Calculated properties

Within r²SCAN, zinc metasilicate ilmenite is found to have an average on-site force constant of Zn of 165 N/m, an average on-site force constant of Si of 490 N/m and an average on-site force constant of O of 311 N/m. Ba2SiO4 in P21/m was studied in r²SCAN, where its average on-site force constant of Ba equals 104 N/m, its average on-site force constant of Si equals 735 N/m and its average on-site force constant of O equals 234 N/m. TiPdTeO6 in P-31c was studied in r²SCAN, where its average on-site force constant of Pd equals 149 N/m, its average on-site force constant of Ti equals 324 N/m, its average on-site force constant of Te equals 693 N/m and its average on-site force constant of O equals 228 N/m. Within r2SCAN+rVV10, Mn3PS8 in R-3m is found to have an average on-site force constant of Mn of 227 N/m, an average on-site force constant of P of 176 N/m and an average on-site force constant of S of 145 N/m.